1. Co3 Ti4 (R-3, rhombohedral): r2SCAN meta-GGA bulk modulus 136 GPa